Calculated properties

According to r2SCAN, La2AuO4 (space group Cmce, No. 64) has a field gradient Vzz (Au) of 31.8 ×10²¹ V/m² and a field gradient's asymmetry (Au) of 0.01.
At the r2SCAN+SOC level, NaMgMoF6 (space group P-31c, No. 163) shows an orbital moments (spins along c, Mo) of -0.075 μB and an orbital moments (spins along [1 −1 0], Mo) of -0.064 μB.